Calculated properties

The (010) surface plane of Ba1 Cl4 Pd1 (Pbcn) (18.6 Å slab) was studied in MACE-MPA-0 (machine-learned potential), where its surface energy equals 0.17 J/m2.

A neutral oxygen interstitial defect in Ga6 N5 Sb1 (Pm) (periodic cell with 24 atoms) was studied in r2SCAN meta-GGA, where its largest shift of a host atom equals 0.212 Å.

Within r2SCAN+rVV10, copper replacing gold in Al3 Au2 Hf1 Pt1 Zr2 (Amm2) (site fraction 1/8) is found to have a density of states within about 0.4 eV of the Fermi level of 0.371 states/eV per atom.

The (100) surface of Sr3Cu2Ga7 (C2/m) (4.6 Å film) was studied in HSE06 hybrid DFT (remark: doubtful: it includes the strain energy of another functional's geometry), where its surface energy equals 0.70 J/m2.

Within HSE06 hybrid DFT, hafnium replacing scandium (8-fold site) in Ir5 Sc4 Y1 (P4/mmm) (site fraction 1/16) (remark: doubtful: it includes the strain energy of another functional's geometry) is found to have a substitution energy of 0.09 eV.

Within DFT (PBEsol), the (100) surface of Rb2NiSb2 (Cmcm) (11.0 Å film) is found to have a surface energy of 0.26 J/m2.

Within r2SCAN meta-GGA, the (100) surface plane of Co2 Ni1 (I4/mmm) (6.1 Å slab) is found to have a mean distance to the nearest neighbour of 2.363 Å, a distance between the film's outermost nuclei of 4.768 Å and a shortest distance between two atoms of 2.326 Å.

F substituting for O (next to 1 W) in WO3 (P63/mcm) (1 in 18) was studied in r2SCAN meta-GGA, where its computed widest gap near the Fermi level equals 1.362 eV and its computed gap between filled and empty levels equals 0.000 eV. In the lab, undoped WO3 (P21/c) shows a band gap of 2.7 eV.

Within PET-MAD-S 1.6 (machine-learned potential), Ge2 Mg1 Sr1 Zn1 (I-4m2) is found to have a volume of 21.7 Å³/atom.

Within r2SCAN+rVV10+SOC, the (11-20) surface plane of As1 Au1 Ca1 (P-6m2) (10.8 Å slab) is found to have a density of states within about 0.2 eV of the Fermi level of 0.248 states/eV per atom.

Chlorine replacing tellurium (site 1 of 6) in Mo3 Se2 Te6 Ti1 (P3m1) (site fraction 1/18) was studied in r2SCAN meta-GGA, where its density of states within about 0.4 eV of the Fermi level equals 0.434 states/eV per atom.

Within r2SCAN meta-GGA, cobalt replacing copper in Cu1 O2 Sr1 (Cmcm) (site fraction 1/8) is found to have a lattice constant a of 3.591 Å, a lattice constant b of 16.17 Å, a lattice constant c of 3.939 Å, a mean distance from the doped site to its 4 nearest neighbours of 1.869 Å and a change in volume per atom of 0.307 %.

Rb2In2PoTe (P-1) was studied in BEEF-vdW (remark: doubtful: it includes the strain energy of another functional's geometry), where its formation energy equals -0.63 eV/atom.

C3 W4 (R-3m) was studied in rev-vdW-DF2, where its density of states within about 0.4 eV of the Fermi level equals 0.497 states/eV per atom.

Within HSE06 hybrid DFT, molybdenum replacing aluminum in double perovskite Sr2AlTaO6 (Fm-3m) (site fraction 1/4) is found to have a computed widest gap near the Fermi level of 2.200 eV, a computed gap between filled and empty levels of 1.863 eV, a net spin moment of the cell of 3 μB and a largest spin moment on one atom of 2.297 μB.

Hg substituting for Ga (site 1 of 2) in SrGa4O7 (C2/c) (1 in 8) was studied in SevenNet-l3i5 (machine-learned potential), where its substitution energy equals 5.42 eV.